First-principles data

BaCuTh2S5 in I4/mcm; r²SCAN; magnetic moment: 0.00 Bohr magnetons per atom
YCuOS in P4/nmm; r2SCANh; computed band gap E_g: 2.67 eV
ClFSn in Pnma; HSE06; computed smallest direct gap: 4.28 eV
Br2Cl4TcV in C2/m; r2SCAN+U+rVV10; V/N: 25.4 Å3/atom
wurtzite MnO, element: Mn; PBEsol+U+V; mean linear-response U: 6.37 eV; mean extended Hubbard parameter V for metal–ligand pairs (linear response): 0.96 eV; d character of the VBM (PBEsol+U+V): 34 %
Mg2MnO3 in I4/mmm; r2SCAN+U; V/N: 9.9 Å3/atom
chalcopyrite CdSiAs2 in I-42d; PBE; magnetic moment: 0.00 Bohr magnetons per atom
F5MnTi in C2/c; r2SCAN+U; formation enthalpy: -3.33 eV per atom